Task: estimate the r²SCAN result for AlGaAs2(110) contacted by Cr3Ga.
Answer: energy per unit interface area 1.63 J/m²